DFT results

CuCo3Ni2S8 in R3m, #160, neutral Cu antisite on the Ni site (Cu_Ni) (6-fold site), 28-atom cell, from the pure elements | DFT-r2SCAN | E_f 1.26 eV
SrIrRh2Ga4 in R-3m, #166 | DFT-r2SCAN | E_f -0.61 eV/atom
arsenopyrite-type FeAsSe, (100)-oriented surface, 10.7 Å film | DFT-PBEsol | ionization energy 4.91 eV
PaP2 in P4/nmm, #129, neutral P vacancy (V_P) (8-fold site), 24-atom cell | DFT-r2SCAN | mean outward NN displacement Δr around the defect 0.015 Å | maximum displacement of a host atom from its unrelaxed position 0.061 Å
Ti3VPdSi3 in Pm, neutral Pd vacancy, 32-atom cell | DFT-HSE06 | DOS near E_F (about ±0.4 eV) 0.508 states/eV per atom
NaLiSeO4 in I-4, N substituting for O, 25% N | DFT (LDA) | total magnetic moment per cell 1 Bohr magnetons | largest local spin magnetic moment μ_spin 0.292 Bohr magnetons
Mo3GeSi5 in Imm2, (010) surface, 9.6 Å film | PET-OMAD-S (machine-learned potential) | surface energy 2.76 J/m2
Au2Cu in P-62m, #189, (10-10)-oriented surface, 6.5 Å film | EAM (force field) | surface energy 1.32 J/m2
ordered Na0.25Li0.75H3Si2O6 in P1, #1 | DFT-r2SCAN | electron effective mass m* 0.51 m₀
Cs3ReO5 in Cmcm, S substituting for O (site 3 of 3), 1 in 20 | DFT-HSE06 | unit-cell edge length a 9.887 Å | b 8.968 Å | lattice parameter c 9.333 Å | relative change in mean atomic volume 3.530 %
Ti2Fe3Sb2 in R3m, #160, (11-20)-oriented surface, 4.2 Å film | DFT-r2SCAN | CBM depth below vacuum 3.97 eV
Ga8Sn in I4/mmm, #139, (100)-oriented surface, 8.7 Å film | DFT-PBEsol | surface energy 0.57 J/m2
ordered Hf1.5Ti4.5Ga2N in Fmmm, #69 | DFT-PBEsol | DOS near E_F (about ±0.4 eV) 1.021 states/eV per atom | energy relative to the composition-weighted average of Ti6Ga2N and Hf6Ga2N in their P4/mmm forms 14.71 meV/atom
Mn3CuAl4 in P4/mmm, #123, substitutional Zn impurity at the Mn site (Zn_Mn) (site 2 of 2), 1 in 12 | DFT-PBEsol | unit-cell edge length a 2.756 Å | lattice parameter c 13.52 Å | average bond length at the dopant site (12 nearest neighbors) 2.670 Å | relative change in mean atomic volume 0.640 %
Sc2TiNbGe2 in P-4m2, #115, substitutional Ta impurity at the Sc site (Ta_Sc), 1 in 8 | vdW-DF3-opt1 | DOS near E_F (about ±0.4 eV) 0.753 states/eV per atom
TiAgAl5 in Cm, #8 | DFT-PBEsol | calculated energy band gap 0.00 eV